{"compound": "wurtzite aluminum nitride", "space_group": "No. 186", "system": "lithium interstitial, best-case growth conditions for incorporation, μ_Li = 0 eV with the elemental standard state as zero", "method": "r²SCAN with HSE06 band edges", "remark": "a lower state may be missing; not checked against measurements", "E_form at the VBM (q = +1) [eV]": -1.47, "E_form at the VBM (q = -1) [eV]": 10.36, "defect formation energy with EF halfway between the VBM and CBM [eV]": 1.33}